Computed values

Cd2 Mg1 S6 Zn3 (P3m1) by HSE06 → average volume per atom 22.2 Å^3/atom